Calculated properties

Formula	Symmetry	Case	lab value	Method	Remark	Result
wurtzite gallium(III) phosphide	P6$_3$mc	(11$\bar{2}$0)-plane biaxial strain: +0.5%	unstrained GaP (F-43m): electronic permittivity = 9.036 (300 K), refractive index = 3.36 (at 640 nm)	GGA-PBEsol	doubtful	average high-frequency dielectric constant 10.44; orientationally averaged refractive index in the long-wavelength limit 3.231
BaAl2O4	C2	-2.4% uniaxial strain along [001]	unstrained BaAl2O4 (P63): band gap = 5.8 eV (approximate)	HISS	-	computed band gap E$_g$ 6.77 eV
KCa$_2$InCl$_6$	R3	-	-	HSE	-	computed band gap E$_g$ 4.70 eV
ordered Hf$_{0.5}$Zr$_{0.5}$V$_5$	C2/m	(001)-plane biaxial strain: -1.6%	-	LDA	-	average DOS within approximately ±0.4 eV of the Fermi level 1.642 states/eV per atom
HfZrSi	Ima2	-	-	HSE	-	average DOS within approximately ±0.4 eV of the Fermi level 0.298 states/eV per atom; highest Gamma-point phonon wavenumber of the calculated cell 341.7 cm⁻¹; enthalpy of mixing ΔH$_{mix}$ from the I4/mcm end members Hf$_2$Si and Zr$_2$Si 0.630 meV atom⁻¹
kotulskite (PdTe)	P63/mmc	-	-	r²SCAN	without LO-TO splitting	maximum zone-center phonon frequency (no LO-TO splitting) 167 cm⁻¹
SrCaNCl	P-3m1	-	-	LDA	-	electron effective mass m* 0.69 mₑ
PtCu$_2$Al	P2/m	-	-	LDA	-	average volume per atom 12.7 Å3/atom
TaNbN2	Fmmm	-	-	MS0	doubtful: the cell and its end members may not have kept one structure	enthalpy of mixing ΔH$_{mix}$ from the Pm$\bar{3}$m end members NbN and TaN -4.526 meV atom⁻¹
Mg2HgZn5Se8	P3m1	+1.5% uniaxial strain along [11-20]	-	HSE	-	average volume per atom 24.8 Å3/atom
Ta4CP	C2/m	-	-	GAM	doubtful: it includes the strain energy of another functional's geometry	formation energy -0.12 eV per atom
In$_2$MnZnF$_6$	Fm$\bar{3}$m	(110)-plane biaxial strain: -2%	-	r2SCAN+rVV10	-	average volume per atom 14.1 Å3/atom
CaTiN2	I-42d	on the lattice of CaSnN2	-	GGA-PBEsol	without LO-TO splitting	maximum zone-center phonon frequency (no LO-TO splitting) 737 cm⁻¹
Au5Ag	Cmmm	-	-	r²SCAN	-	lowest optical-branch frequency at the BZ center (negative for an imaginary mode) 60.21 cm⁻¹
ZrNi$_2$Si$_2$	I4/mmm	[001] axis strained uniaxially by -0.75%	-	MS1	-	average DOS within approximately ±0.2 eV of the Fermi level 0.516 states/eV per atom; total energy per atom referenced to zero strain 0.304 meV atom⁻¹; axial stress under uniaxial loading (tensile positive) -1.270 GPa
K$_2$HfCl$_2$I$_4$	C2/m	-	-	r²SCAN	-	formation energy -1.76 eV per atom